First-principles data

Formula; Space group; System; Functional; Remark; Result
Mo(110)-(2×1) with 0.5 ML of O in threefold hollow sites; -; C atom (bonded to O and Ru, and to 3 Mo of the surface) of intact adsorbed RuCpEt(CO)2, areal coverage of 0.89 per square nanometer; r2SCAN ΔSCF on r2SCAN+rVV10 geometries; not checked against measurements; "core-level C 1s binding-energy shift (relative to C bonded to O and Ru in gaseous RuCpEt(CO)2, after adding the adsorbate-free surface's work function) -2.41 eV; initial-state part of the C 1s shift (relative to C bonded to O and Ru in gaseous RuCpEt(CO)2, after adding the adsorbate-free surface's work function) 0.97 eV; final-state (screening) part of the C 1s shift (relative to C bonded to O and Ru in gaseous RuCpEt(CO)2, after adding the adsorbate-free surface's work function) -3.38 eV"
Hf1 O4 Zr1; Pc, monoclinic; Sb_Hf, polar orthorhombic phase, alternating Hf/Zr (001) layers, charge state -1; r²SCAN; such values missed their lab check, which had only other elements; ΔE_B(Zr 3d) w.r.t. perfect bulk (initial-state approx., 1 atom, 4.0 Å from defect center) -0.26 eV
gas-phase reaction between WOF4 and SiH4 yielding the addition product W(SiH3)(OH)F4; -; -; ωB97X-D3(BJ); -; "entropy of activation at 298 K and 1 bar (singlet pathway, from separated reactants) -135.3 J/(mol K); ΔZPE‡ (singlet, relative to separated reactants) -0.5 kJ/mol"
H diffusion into the Al/Ir-terminated IrAl(110) surface; -; weakest-bound atom of a 9.8 atoms/nm² H adlayer (5 per supercell), from its preferred adsorption site to its preferred subsurface site in the top 2.15 Å, others still adsorbed; rev-vdW-DF2; "not checked against measurements; the saddle leads to a state with another adatom moved"; "energy barrier for the entire pathway, neglecting zero-point vibrational energy 1.33 eV; zero-point energy (ZPE) contribution to the activation barrier -0.05 eV; attempt frequency ν_0 (T = 300 °C) 7.6e+12 s⁻¹"